First-principles data

CuPt-ordered Ga2AsSb(11-20), 6.4 Å thin film by GGA-PBE -> electron affinity 4.61 eV